DFT results

Calculations on hexagonal potassium tetrafluorogallate (space group P6̄) with r²SCAN yield a ΔEf of -2.99 eV atom⁻¹.
Calculations on monoclinic KReCl₆ (space group C2/c) with r²SCAN yield a total magnetic moment per atom of 0.25 Bohr magnetons per atom.
With r²SCAN, we obtain for monoclinic Ni₃Sn₄ (space group C2/m) a centroid of the occupied nickel d states of -2.05 eV.
With r²SCAN, we obtain for monoclinic Li₇Si₂NO₁₀ (space group Cm) a density of 2.49 g/cm³, a decomposition energy (negative if stable) of 69 meV/atom and an E_coh per atom of 4.83 eV atom⁻¹.